compound	symmetry	system	method	remark	result
Zr3Se	Cmcm	lattice fixed to that of Ti3Se	HISS	-	theoretical bandgap 0.0 eV
SnHgAu2SSe3	Cm	-	DFT-PBEsol	doubtful	⟨d_NN⟩ 2.488 angstrom
Ag3Pd2	R-3m	-	DFT (r2SCAN)	-	formation enthalpy -0.1 eV per atom
ZnCd4STe4	R3m	-	PET-OMAD-S (machine-learned potential)	-	bulk modulus B_0 44 GPa